Calculated properties

r2SCAN predicts that Sn6Mg5Y [C2/m, monoclinic] has an interband ε2 (3 eV) of 16 and an interband ε2 (5 eV) of 4.2.

r2SCAN gives rocksalt gadolinium(III) nitride an interband ε2 (0.5 eV) of 6.9, an interband ε2 (0.75 eV) of 6.7, an interband ε2 (1 eV) of 5.6, an interband ε2 (1.25 eV) of 4.9, an interband ε2 (1.5 eV) of 5.6 and an interband ε2 (2 eV) of 5.5.

r2SCAN gives titanium monoantimonide [P2_13, cubic] an interband ε2 (3 eV) of 17 and an interband ε2 (5 eV) of 14.

r2SCAN predicts that Zn4IrNiLa2 [Amm2, orthorhombic] has an interband ε2 (3 eV) of 15 and an interband ε2 (5 eV) of 6.9.

r2SCAN gives Nb2P [Pnma] an interband ε2 (3 eV) of 17 and an interband ε2 (5 eV) of 11.

r2SCAN gives Al2CuBa [R-3m, rhombohedral] an interband ε2 (3 eV) of 12 and an interband ε2 (5 eV) of 5.7.

r2SCAN gives Hf4C2SbTe [P-6m2] an interband ε2 (3 eV) of 10 and an interband ε2 (5 eV) of 11.

r2SCAN predicts that Sr3Ga2Al4 [C2/m] has an interband ε2 (3 eV) of 14 and an interband ε2 (5 eV) of 4.1.

r2SCAN gives IrNdBa2O6 [Fm-3m, cubic] an interband ε2 (3 eV) of 2.4 and an interband ε2 (5 eV) of 0.74.

r2SCAN gives NbV2B4 [Immm] an interband ε2 (3 eV) of 14 and an interband ε2 (5 eV) of 10.

r²SCAN+rVV10 predicts that Bi2NiCa [P4/nmm, tetragonal] has an interband ε2 (3 eV) of 5.4 and an interband ε2 (5 eV) of 8.5.

r2SCAN gives CrAl3 [I4/mmm] an interband ε2 (3 eV) of 23 and an interband ε2 (5 eV) of 12.

r2SCAN gives Al9Ir3Hf2 [Cmcm, orthorhombic] an interband ε2 (3 eV) of 21 and an interband ε2 (5 eV) of 11.

r2SCAN gives Au4SrSi [Cmcm, orthorhombic] an interband ε2 (3 eV) of 7.0 and an interband ε2 (5 eV) of 4.6.

r2SCAN predicts that SnGa2Ba [Pnma, orthorhombic] has an interband ε2 (3 eV) of 17 and an interband ε2 (5 eV) of 5.7.

r2SCAN predicts that ZnMgCa2N [P4/mmm, tetragonal] has an interband ε2 (3 eV) of 9.0 and an interband ε2 (5 eV) of 3.4.

r2SCAN gives Y2IrSn [P4/mmm] an interband ε2 (3 eV) of 14 and an interband ε2 (5 eV) of 10.

r2SCAN predicts that RhMgCa2Ba [P4/mmm, tetragonal] has an interband ε2 (0.5 eV) of 27, an interband ε2 (0.75 eV) of 23, an interband ε2 (1 eV) of 18, an interband ε2 (1.25 eV) of 15, an interband ε2 (1.5 eV) of 13 and an interband ε2 (2 eV) of 11.

r2SCAN predicts that Rh2CrMo [I4/mmm, tetragonal] has an interband ε2 (3 eV) of 30 and an interband ε2 (5 eV) of 9.1.

r2SCAN gives Ba4MnPa3O12 [Im-3m] an interband ε2 (0.5 eV) of 0.00, an interband ε2 (0.75 eV) of 0.02, an interband ε2 (1 eV) of 0.29, an interband ε2 (1.25 eV) of 0.03, an interband ε2 (1.5 eV) of 0.06 and an interband ε2 (2 eV) of 0.10.

r2SCAN predicts that RuSc2Ge [P4/mmm, tetragonal] has an interband ε2 (0.5 eV) of 24, an interband ε2 (0.75 eV) of 29, an interband ε2 (1 eV) of 29, an interband ε2 (1.25 eV) of 31, an interband ε2 (1.5 eV) of 26 and an interband ε2 (2 eV) of 19.

r2SCAN predicts that Ti3Zr4 [P6_3/m, hexagonal] has an interband ε2 (0.5 eV) of 79, an interband ε2 (0.75 eV) of 69, an interband ε2 (1 eV) of 55, an interband ε2 (1.25 eV) of 45, an interband ε2 (1.5 eV) of 34 and an interband ε2 (2 eV) of 28.

r2SCAN predicts that Ag3CaGe2 [Immm, orthorhombic] has an interband ε2 (3 eV) of 12 and an interband ε2 (5 eV) of 6.3.

r2SCAN predicts that SnCu5As [P4/mmm, tetragonal] has an interband ε2 (0.5 eV) of 59, an interband ε2 (0.75 eV) of 39, an interband ε2 (1 eV) of 22, an interband ε2 (1.25 eV) of 16, an interband ε2 (1.5 eV) of 13 and an interband ε2 (2 eV) of 12.